Calculated properties

When the (110) surface of Sc2TiO5 (Cmcm) (against: GaAs) is calculated with HSE06, as a correction to r²SCAN, the ionisation energy calculated with HSE06 is 7.41 eV and the electron affinity χ calculated with HSE06 is 2.42 eV.
When the (001) surface of Sn3(SO4)2(SeO4)4 (P-1) is calculated with HSE06, as a correction to r²SCAN+rVV10, the ionisation energy calculated with HSE06 is 10.52 eV and the electron affinity χ of the lowest-energy surface calculated with HSE06 is 6.25 eV.
When the (001) surface of Na2LiAgP2O7 (C2221) is calculated with HSE06, as a correction to r²SCAN+rVV10, the ionisation energy calculated with HSE06 is 6.63 eV and the electron affinity χ calculated with HSE06 is 1.83 eV.
We ran HSE06, as a correction to r²SCAN+U+rVV10 on the (010) surface of NiW2O7 (P2/c) and found that its ionisation energy calculated with HSE06 is 10.27 eV and its electron affinity χ of the lowest-energy surface calculated with HSE06 is 6.45 eV.
We ran HSE06, as a correction to r²SCAN+rVV10 on the (01-12) surface of GaF3 (R-3c) (against: GaAs) (remark: about 1.1 eV less on a face of like energy) and found that its ionisation energy calculated with HSE06 is 13.35 eV and its electron affinity χ calculated with HSE06 is 5.95 eV.
When a (001)-oriented scheelite strontium tungstate surface (I4$_{1}$/a) is calculated with HSE06, as a correction to r²SCAN+rVV10, the ionisation energy calculated with HSE06 is 8.34 eV and the electron affinity χ calculated with HSE06 is 2.28 eV.
We ran HSE06, as a correction to r²SCAN+rVV10 on a (100)-oriented orthorhombic lead uranate surface (Pbcm) (atoms: as cut) and found that its ionisation energy calculated with HSE06 is 3.75 eV and its electron affinity χ calculated with HSE06 is 0.62 eV.
When the (110) surface plane of monoclinic MnO(SO$_{4}$) (C2/c) is calculated with HSE06, as a correction to r²SCAN+U+rVV10 (remark: edges about 0.9 eV higher on a face of like energy), the ionisation energy calculated with HSE06 is 9.00 eV and the electron affinity χ of the lowest-energy surface calculated with HSE06 is 6.80 eV.